Computed values

RPBE ΔSCF on r2SCAN+rVV10 geometries run on bare Ir(111), surface Ir atom (bonded to H and 9 Ir; level with the adsorbate-free surface's top heavy atom; one of 3 alike) beside the adsorbed product of the step SiHMe3 → SiMe3* + H*, coverage 0.98 per nm² (remark: its lab check passed, but had no case like this; the product may have lower forms) finished: Ir 4f7/2 binding energy (referenced to the Fermi level, calibrated to one measured line) = 60.33 eV, Ir 4f7/2 CLS relative to the substrate component = -0.48 eV
DFT-PBEsol run on rutile cell of 16 TiO2 formula units with 2 Ti replaced with Al and 1 O atom removed, +2% biaxially strained (101) film, most stable arrangement identified, space group P1, axes as in ideal rutile, single-domain state at constant strain and 0 K (remark: the same calculation in r2SCAN+rVV10 missed its lab check; the rutile cell can't hold a distortion that may lower it; for one orientation of the dopants; seems to include a switch that may be irreversible; the cell is polar, so this may be a frozen ferroelectric's response; undoped rutile TiO2 comes out much too soft) finished: large-signal out-of-plane permittivity over ±1 MV/cm = 244, induced polarization along the film normal at E = 1 MV/cm (stiffer bias polarity) = 9.20 μC/cm2, stored energy density at an out-of-plane field of 1 MV/cm in the stiffer direction = 4.18 J/cm³
r2SCAN + Kubo-Greenwood on PBEsol geometries run on TiSi2 (space group Cmcm), antisite disorder, long-range order parameter 0.75, where 1 is ordered and 0 random, atoms at rest, averaged over directions (remark: not checked against measurements) finished: residual electrical resistivity = 176 μΩ-cm
scalar-relativistic LDA run on an isolated pair of neutral Ni and W atoms, lowest electronic state found, relative to the separate atoms (remark: not checked against measurements) finished: potential energy of interaction with the atoms 0.35 Å apart = 7373.7 eV, potential energy of interaction with the atoms 0.4 Å apart = 4961.3 eV, potential energy of interaction with the atoms 0.45 Å apart = 3453.4 eV, potential energy of interaction with the atoms 0.5 Å apart = 2470.9 eV, potential energy of interaction with the atoms 0.6 Å apart = 1318.8 eV, potential energy of interaction with the atoms 0.7 Å apart = 710.3 eV
r2SCAN + Boltzmann transport with electron-phonon scattering run on Li2IrIn (space group No. 216) (remark: this method missed its lab check) finished: phonon-limited electrical resistivity at 295 K = 7.60 μΩ-cm, phonon-limited electron mean free path at 295 K, calculated as ρλ divided by the phonon-limited resistivity = 15.2 nm
DD-RSH-CAM run on zinc blende ZnSe (space group No. 216), substitutional As impurity at the Zn site (remark: a charge may not be stable) finished: maximum stable charge state = 3 e
DFT-r2SCAN run on W_Ga near the a-HfO2/a-InGa3Zn2O8 interface, 5.8 Å from interface 1 on the amorphous InGa3Zn2O8 side (remark: one site in one model; one charge is only metastable; the glass itself may hold the carrier; includes a wider rearrangement of the stack; the same calculation in HSE06 missed its lab check) finished: Et − Ev (+3/+2), a-InGa3Zn2O8 = 2.17 eV
transition-state theory on optB88-vdW//r2SCAN+rVV10 run on amorphous SiO2 surface with an OH density of 4.1 nm⁻², reaction [C4H7O2]* + HfCp(NMe2)3 → NMe2* + [C4H7O2]Hf(C5H5)(NMe2)2 (HfCp(NMe2)3 = (cyclopentadienyl)tris(dimethylamido)hafnium) at a full inhibitor layer of butanoic acid (bound by nPrCOOH + OH* → C4H7O2* + H2O; 3.4 per nm²), in-plane cell area 1.45 nm², pressure of the gas 10 Pa (remark: not checked against measurements; from a constrained structure, not a true saddle; one patch of a glass that a learned potential made; the slab has a lower form; with estimated vibrations) finished: log10(k/s⁻¹) from the adsorbed state at 250 °C = -11.0
ωB97M-V//ωB97X-D3(BJ) run on gaseous MoCl4(OMe), name: tetrachloro(methoxo)molybdenum (remark: not checked against measurements; far from the other functionals) finished: vertical ionization potential = 9.19 eV, ionization energy (adiabatic) = 8.83 eV
RPBE//rev-vdW-DF2 run on reaction Si(CH3)2(N(CH3)2)* → Si(CH3)(N(CH3)2)* + CH3* on Mo(110) (remark: not checked against measurements) finished: ΔE of reaction with adsorbates at infinite separation = -0.38 eV
HSE06 on r2SCAN geometries run on amorphous In-Zn oxide (In:Zn = 1:1), O atom (bonded to 1 In and 3 Zn; 2.56 Å from the defect) at interstitial H (charge -1; as H on metal; nearest metals Zn at 1.8 Å, In at 1.9 Å, Zn at 2.0 Å, Zn at 3.0 Å and In at 3.1 Å) (remark: such values missed their lab check; a learned potential made the glass; it may ionize in a larger cell; usually not the lowest form at this charge; the sign means little, as η is near 1) finished: ¹⁷O quadrupolar coupling constant C_Q = -1.86 MHz
r2SCAN+rVV10//rev-vdW-DF2 run on Zr2P (space group No. 65) (remark: not checked against measurements) finished: E_form (from solid Zr and black phosphorus) = -1.22 eV/atom
RPBE run on fcc Rh Σ25(534)[11-2] STGB (remark: the same calculation in r2SCAN missed its lab check) finished: specific grain boundary energy = 1.193 J m⁻²
ωB97M-V//ωB97X-D3(BJ) run on loss of neutral SH from Sb(SH)3⁻ to form Sb(SH)2⁻ in the gas phase (remark: not checked against measurements) finished: dissociation energy at 0 K = 1.80 eV
ωB97X-D3(BJ) run on gaseous SnH2(NMe3), name: dihydrido(trimethylamine)tin finished: zero-point energy EZP = 3.707 eV
ωB97M(2)//PBE0-D3(BJ) run on gas-phase reaction SiCl3OCH(CH2N(CH3)2)(CH3) → CH3N(CH3)CH2CHCH2 + SiCl3OH (remark: not checked against measurements) finished: ΔH_rxn at 298 K = 79.6 kJ/mol
HSE06 (partly with r2SCAN force constants) + T-matrix and Boltzmann transport run on zinc-blende AlP (space group F-43m), Zr on Al's site, charge +1, no free-carrier scattering, 1e20 defects/cm³ (remark: the same calculation in r2SCAN missed its lab check on dopants that give free carriers; the defect's scattering is probably a little low; from a small supercell, whose images affect the defect strongly) finished: lattice thermal conductivity at room temperature with a boundary scattering length of 20 nm = 10.5 W/m·K, lattice thermal conductivity at room temperature with a boundary scattering length of 100 nm = 19.8 W/m·K, lattice thermal conductivity at room temperature with a boundary scattering length of 1000 nm = 30.2 W/m·K
optB88-vdW//rev-vdW-DF2 run on Ta(cyclo[CCHCHCHCH])(CO)4 adsorbed on Al-terminated Al3Ta(110) (remark: the same calculation in rev-vdW-DF2 missed its lab check) finished: ΔE_form (ref. Ta(s), CH4(g), H2O(g), H2(g)) = 11.28 eV
r2SCAN+rVV10 run on a free-standing (101) film of 12 cation layers cut from polar orthorhombic (Pca21) HfO2, polar axis c, 1×2 cell, with 1 × (O²⁻ added on the positive face and O²⁻ taken off on the negative face) per 73 Å² cell (remark: not checked against measurements) finished: layer-averaged cation Bader charge (cation layer 1, numbered from the positive face of the polarisation) = 2.56 e, layer-averaged cation Bader charge (cation layer 2, numbered from the positive face of the polarisation) = 2.64 e, layer-averaged cation Bader charge (cation layer 3, numbered from the positive face of the polarisation) = 2.65 e, layer-averaged cation Bader charge (cation layer 4, numbered from the positive face of the polarisation) = 2.66 e, layer-averaged cation Bader charge (cation layer 5, numbered from the positive face of the polarisation) = 2.66 e, layer-averaged cation Bader charge (cation layer 6, numbered from the positive face of the polarisation) = 2.66 e
scalar-relativistic r2SCAN run on an isolated pair of neutral He and Fe atoms, lowest electronic state found, spin-unrestricted finished: expectation value of the S² operator with the atoms 0.25 Å apart = 2.01, expectation value of the S² operator with the atoms 0.3 Å apart = 2.01, expectation value of the S² operator with the atoms 0.35 Å apart = 2.01, expectation value of the S² operator with the atoms 0.4 Å apart = 2.01, expectation value of the S² operator with the atoms 0.45 Å apart = 2.01, expectation value of the S² operator with the atoms 0.5 Å apart = 2.01
DFT-HSE06 run on beta-molybdenum disilicide, Ti interstitial (remark: a lower state may be missing; a further charge may be stable; a charge may not be stable; this method missed its lab check) finished: maximum stable charge state = 2 e, minimum stable charge state = 0.00 e
ωB97X-D3(BJ) run on gaseous TaCl5 finished: net dipole moment = 0.00 D
DFT-r2SCAN run on Co at the Σ7(111) twist GB in fcc Cu, optimal segregation site, A = 1.16 nm² per solute atom finished: shortest Co-Cu distance from the solute = 2.51 angstrom, Bader charge of the Co solute = 0.20 e, Hirshfeld-partitioned magnetic moment of solute Co = 1.84 μ_B, Voronoi atomic volume of segregated Co = 11.5 Å³
DFT (LDA) run on perovskite SrTiO3 with 1 La for Sr and 1 Al for Ti in 4 formula units, lowest arrangement found, (001) film clamped to the lattice of SrRuO3, space group P1, pseudocubic axes a ≤ b, single domain at 0 K and fixed strain (remark: the same calculation in r2SCAN+rVV10 missed its lab check; for one orientation of the dopants; the cell is polar, so this may be a frozen ferroelectric's response; omits the quantum motion that keeps real SrTiO3 non-polar) finished: large-signal out-of-plane permittivity over ±1 MV/cm = 52.8, induced polarization along the film normal at E = 1 MV/cm (stiffer bias polarity) = 4.55 μC/cm2, stored energy density at an out-of-plane field of 1 MV/cm in the stiffer direction = 2.26 J/cm³
transition-state theory on rev-vdW-DF2//r2SCAN+rVV10 run on bare WC(0001), ending in W, MoCl5 adsorbed on a full inhibitor layer of aniline (bound by aniline → C6H6N* + ½ H2; 3.4 per nm²), in-plane cell area 0.88 nm², pressure of the gas 10 Pa (remark: not checked against measurements; each molecule is taken to wait as the bound ion; the adsorbed precursor is ionized, so this holds only at about one per cell; with estimated vibrations) finished: log10 θeq of the intact molecule at 400 °C, neglecting reactions = 0.0
r2SCAN ΔSCF on r2SCAN+rVV10 geometries run on OH-terminated amorphous InGaZnO4 (6.9 OH nm⁻²), C atom (in C2H5Zn; bonded to 2 H, C and Zn) of the adsorbed product of the step O-H* + ZnEt2 → O-ZnEt* + C2H6, surface coverage 0.86 nm⁻² (remark: not checked against measurements; one small patch, and a learned potential made the glass; the surface is metastable, as it has a lower form; the product may have lower forms) finished: core-level C 1s binding-energy shift (relative to C bonded to 2 H, C and Zn in gaseous ZnEt2) = -0.80 eV, initial-state part of the C 1s shift (relative to C bonded to 2 H, C and Zn in gaseous ZnEt2) = 0.13 eV, final-state (screening) part of the C 1s shift (relative to C bonded to 2 H, C and Zn in gaseous ZnEt2) = -0.93 eV
r2SCAN+rVV10//rev-vdW-DF2 run on C5H5 adsorbed on Ru(10-11), 1.59 nm² surface supercell (remark: not checked against measurements; at best metastable in rev-vdW-DF2; a forced packing, past saturation) finished: E_f per adsorbate at 5.0 nm⁻² (average, referenced to CH4(g) and H2(g)) = 5.86 eV
ωB97X-D3(BJ) run on product adduct in the gas-phase ligand-exchange reaction of InCl3 with AlH(CH3)2 to give InHCl2 and Al(CH3)2Cl, multiplicity: singlet finished: indium–chlorine distance for the bond that the reaction cleaves = 2.49 angstrom, In-Cl MBO (bond broken on reaction) = 0.51, aluminum–hydrogen distance for the bond that the reaction cleaves = 4.66 angstrom, Al-H MBO (bond broken on reaction) = 0.00, In–H distance (bond formed in the reaction) = 1.69 angstrom, bond order (Mayer) of the In–H bond formed on going from reactants to products = 0.95
PBEsol ΔSCF on r2SCAN geometries run on α-Al2O3 (space group R-3c), Zr on Al's site next to interstitial H, charge 0, atom: Zr with 1 H at 1.73 Å and 6 O at 2.02 to 2.19 Å, part of the defect (remark: such values missed their lab check, which had only other elements) finished: Zr 3d core-level binding energy shift relative to substitutional Zr on the Al site in charge state +1 = -1.77 eV
ωB97X-D3(BJ) run on reactant complex of the gas-phase abstraction Ru(cymene)(chd) + OH → Ru(cyclo[C(C(CH3)2)CHCHC(CH3)CHCH])(chd) + H2O, doublet; chd: 1,3-cyclohexadiene, cymene: p-cymene finished: carbon–hydrogen distance for the bond that the reaction cleaves = 1.10 angstrom, C-H MBO (bond broken on reaction) = 0.92, O–H distance (bond formed in the reaction) = 2.53 angstrom, bond order (Mayer) of the O–H bond formed on going from reactants to products = 0.00
HSE06-D3(BJ) on r2SCAN+rVV10 geometries run on one CO molecule interacting with a free-standing graphene sheet with a ring hexavacancy whose 6 edge atoms are each bonded to one H atom (remark: r2SCAN+rVV10 missed its lab check on the few such cases measured; partly strain, at r2SCAN+rVV10's lattice constant) finished: potential energy at the permeation saddle point relative to infinite gas–sheet separation = 1.81 eV, penetration barrier relative to the physisorption minimum = 2.00 eV
r2SCAN on HSE06 geometries run on wurtzite zinc oxide (space group No. 186), complex formed by a substitutional N impurity at the O site and a Zn vacancy, charge -2, spin 1/2, about Cs symmetry, nucleus: O with 4 Zn at 1.95 to 2.03 Å, 3.12 Å from the atom with the most spin, mean of 2 alike finished: ¹⁷O NQCC = 0.66 MHz, atomic spin population (Voronoi partitioning) = 0.006 electrons